Simulation summary

SevenNet-0 (machine-learned potential) predicts that Cu (biaxial ε∥ = -0.75%, (001) plane) has an energy relative to the unstrained cell of 0.522 meV/atom and a mean in-plane stress, positive in tension of -0.965 GPa.
MS2 predicts that antifluorite Rb₂Se (biaxial ε∥ = +1.5%, (001) plane) has an energy relative to the unstrained cell of 1.327 meV/atom and a mean in-plane stress, positive in tension of 0.423 GPa.
r2SCAN predicts that Al₂GaNP₂ (space group P3m1) (biaxial ε∥ = -2.25%, (0001) plane) has an energy relative to the unstrained cell of 12.75 meV/atom and a mean in-plane stress, positive in tension of -5.528 GPa.
PET-OMat-S (machine-learned potential) predicts that zinc-blende AlP (biaxial ε∥ = -0.5%, (001) plane) has an energy relative to the unstrained cell of 0.443 meV/atom and a mean in-plane stress, positive in tension of -0.666 GPa.
MACE-MPA-0 (machine-learned potential) gives MAX-phase CGeTi₂ (+1.5% [0001] uniaxial strain, lateral dimensions fixed) an energy relative to the unstrained cell of 1.954 meV/atom and a uniaxial stress, positive in tension of 3.238 GPa.
PBE predicts that AsGa (biaxial ε∥ = -2%, (001) plane) has an energy relative to the unstrained cell of 6.552 meV/atom and a mean in-plane stress, positive in tension of -2.265 GPa.
PBEsol predicts that AlB2N2P (space group P3m1) (-3% biaxial strain in the (0001) plane, other dimensions held) has an energy relative to the unstrained cell of 26.97 meV/atom and a mean in-plane stress, positive in tension of -16.17 GPa.
r2SCAN predicts that Ag (biaxial ε∥ = -2%, (001) plane) (remark: doubtful) has an energy relative to the unstrained cell of 2.478 meV/atom.
PET-OMat-S (machine-learned potential) gives γ-ZrH (space group P42/mmc) (+1.5% shear strain between [001] and [100]) an energy relative to the unstrained cell of 0.457 meV/atom and a shear stress of 0.684 GPa.
PBE+D3(BJ) predicts that argutite (GeO₂) (+1.5% (001) biaxial strain, out-of-plane dimension fixed) has an energy relative to the unstrained cell of 5.268 meV/atom and a mean in-plane stress, positive in tension of 5.515 GPa.
BLYP gives LiI (space group P63mc) (+3% shear strain between [11-20] and [0001]) an energy relative to the unstrained cell of 0.518 meV/atom and a shear stress of 0.161 GPa.
PET-OMat-S (machine-learned potential) predicts that FLi (biaxial ε∥ = -0.5%, (111) plane) has an energy relative to the unstrained cell of 0.196 meV/atom and a mean in-plane stress, positive in tension of -0.748 GPa.
PBEsol predicts that SeZn (-2.4% (001) biaxial strain, out-of-plane dimension fixed) has an energy relative to the unstrained cell of 13.91 meV/atom and a mean in-plane stress, positive in tension of -3.889 GPa.
GFN1-xTB (tight binding) gives wurtzite BP (space group P6₃mc) (biaxial ε∥ = -2.4%, (112̄0) plane) an energy relative to the unstrained cell of 18.58 meV/atom and a mean in-plane stress, positive in tension of -10.73 GPa.
PET-MAD-S 1.6+D3(BJ) (machine-learned potential) gives TeZn (biaxial ε∥ = -3.6%, (001) plane) an energy relative to the unstrained cell of 15.34 meV/atom and a mean in-plane stress, positive in tension of -2.562 GPa.
PET-OMat-S (machine-learned potential) predicts that fluorite CdF₂ (space group Fm3̄m) (biaxial ε∥ = +0.8%, (001) plane) has an energy relative to the unstrained cell of 0.909 meV/atom and a mean in-plane stress, positive in tension of 1.312 GPa.
PET-MAD-S 1.6 (machine-learned potential) gives B2 GaRu (biaxial ε∥ = +1%, (110) plane) an energy relative to the unstrained cell of 2.479 meV/atom and a mean in-plane stress, positive in tension of 2.854 GPa.
r2SCAN gives vacancy-ordered double perovskite Cl₆Cs₂Ti (biaxial ε∥ = +1.6%, (001) plane) an energy relative to the unstrained cell of 0.450 meV/atom and a mean in-plane stress, positive in tension of 0.282 GPa.
MS2 predicts that GeSi₃ (space group P4̄m2) (biaxial ε∥ = +3.6%, (110) plane) has an energy relative to the unstrained cell of 27.72 meV/atom and a mean in-plane stress, positive in tension of 5.731 GPa.
PBE+D3(BJ) gives hexagonal InGaO3 (space group P63/mmc) (+1.6% uniaxial strain along [0001]) an energy relative to the unstrained cell of 1.800 meV/atom and a uniaxial stress, positive in tension of 3.034 GPa.
rSCAN predicts that AlSb (space group F-43m) (+3% uniaxial strain along [110]) has an energy relative to the unstrained cell of 6.689 meV/atom and a uniaxial stress, positive in tension of 2.391 GPa.
PET-OMat-S (machine-learned potential) gives zinc-blende OZn (biaxial ε∥ = +1%, (111) plane) an energy relative to the unstrained cell of 1.825 meV/atom and a mean in-plane stress, positive in tension of 2.309 GPa.
PBE+D4 predicts that zinc-blende CdS (space group F4̄3m) (+3.6% [111] uniaxial strain, lateral dimensions fixed) has an energy relative to the unstrained cell of 9.217 meV/atom and a uniaxial stress, positive in tension of 3.207 GPa.
WC predicts that GeSi₂Sn (space group P4̄m2) (+2% (001) biaxial strain, out-of-plane dimension fixed) has an energy relative to the unstrained cell of 9.278 meV/atom and a mean in-plane stress, positive in tension of 2.858 GPa.